Computed values

We ran optB88-vdW//r2SCAN+rVV10 on the reaction CoCp(CO)2 → Co(C5H5)(CO)* + CO* (CoCp(CO)2 = dicarbonyl(cyclopentadienyl)cobalt) at a full inhibitor layer of aniline (bound by aniline → C6H6N* + ½ H2; 1.9 per nm²) on clean Ru(0001) (1.57 nm² supercell) (remark: not checked against measurements; its electronic state is in doubt) and found that its transition-state energy referenced to the reactants at infinite separation is -2.34 eV and its transition-state energy relative to the adsorbed state is 0.28 eV.